First-principles data

compound	space group	method	negative of the ratio of the real to the imaginary part of the permittivity at 450 nm	reflectivity at 450 nm [%]	difference in reflectivity between polarization directions at a wavelength of 450 nm [points]
CoMoB	Pnma, orthorhombic	r²SCAN	0.00	55	8
PtZrSi	Pnma, orthorhombic	r²SCAN	0.00	47	13
IrMoP	Pnma, orthorhombic	r²SCAN	0.00	50	8
CoYC	P4_2/mmc, tetragonal	r²SCAN	0.00	45	5
OsTi2C	I4mm, tetragonal	r²SCAN	0.00	61	12